DFT results

Compound  Symmetry  System  Method  Remark  Result
B-Ta2O5  C2/c  substitutional Pt impurity at the Ta site  r2SCAN with HSE06 band edges  such peaks were too low in GaN  PL peak position for radiative electron capture by the 0 charge state 2.31 eV
AlSb  F-43m  As on Al's site  r2SCAN+rVV10 with HSE06 band edges  such peaks were too low in GaN  PL peak position for radiative electron capture by the +1 charge state 0.94 eV
rutile TiO2  P42/mnm  substitutional Nb impurity at the Ti site  r2SCAN with HSE06 band edges + a polaron self-interaction correction  such peaks were too low in GaN; this method missed its lab check on levels  peak photon energy emitted if hole capture by the 0 charge state is radiative 2.55 eV
bixbyite In2O3  -  substitutional Re impurity at the In site, Wyckoff position 24d, coordinated by 6 O at an average distance of 2.19 Å  r2SCAN with HSE06 band edges  a lower state may be missing; such peaks were too low in GaN  peak photon energy emitted if hole capture by the +2 charge state is radiative 0.64 eV
rutile MgF2  -  substitutional Si impurity at the Mg site  r2SCAN with HSE06 band edges  such peaks were too low in GaN  peak photon energy emitted if hole capture by the 0 charge state is radiative 2.96 eV
GaAl7N8  Cm  interstitial Ti, an ordered alloy  r2SCAN with HSE06 band edges  a lower state may be missing; an unsure finite-size correction; such peaks were too low in GaN  PL peak position for radiative electron capture by the +3 charge state 2.12 eV
α-Si3N4  -  substitutional Cd impurity at the Si site, substitutional on Wyckoff letter c (multiplicity 6), nitrogen coordination number 4, mean neighbour distance 1.73 Å  r2SCAN with HSE06 band edges + a polaron self-interaction correction  a charge may not be stable; such peaks were too low in GaN  PL peak position for radiative electron capture by the -1 charge state 3.53 eV
Si2CN4  Aea2  interstitial B  r2SCAN with HSE06 band edges  a lower state may be missing; such peaks were too low in GaN  PL peak position for radiative electron capture by the +1 charge state 1.53 eV
rutile SnO2  P42/mnm  Er on Sn's site  r2SCAN with HSE06 band edges + a polaron self-interaction correction  such peaks were too low in GaN; this method missed its lab check on levels  PL peak position for radiative electron capture by the 0 charge state 0.94 eV
cubic SrTiO3  -  substitutional N impurity at the O site  r2SCAN with HSE06 band edges  such peaks were too low in GaN; this method missed its lab check on levels  PL peak position for radiative electron capture by the 0 charge state 0.85 eV
GaP  -  substitutional F impurity at the P site  r2SCAN with HSE06 band edges  such peaks were too low in GaN  PL peak position for radiative electron capture by the +2 charge state 1.10 eV
C  Fd-3m  Y on C's site  r2SCAN with HSE06 band edges  not converged with the cell's size; such peaks were too low in GaN; this method missed its lab check on levels  PL peak position for radiative electron capture by the 0 charge state 2.48 eV
GeSi3  P-4m2  substitutional Rh impurity at the Ge site, ordered phase of the alloy  r2SCAN with HSE06 band edges  such peaks were too low in GaN; this method missed its lab check on levels  peak photon energy emitted if hole capture by the 0 charge state is radiative 0.38 eV
3R-MoS2  R3m  Cr on Mo's site  r2SCAN+rVV10 with HSE06 band edges  such peaks were too low in GaN; this method missed its lab check on levels  peak photon energy emitted if hole capture by the -1 charge state is radiative 0.92 eV
In3AlAs4  P-43m  Cu on Al's site, an ordered alloy  r2SCAN+rVV10 with HSE06 band edges  such peaks were too low in GaN; this method missed its lab check on levels  peak photon energy emitted if hole capture by the -2 charge state is radiative 0.61 eV
B4C  Cm  Sn on C's site, on the 2a site with 6 B neighbours at a mean 1.74 Å  r2SCAN with HSE06 band edges  such peaks were too low in GaN  peak photon energy emitted if hole capture by the -2 charge state is radiative 2.87 eV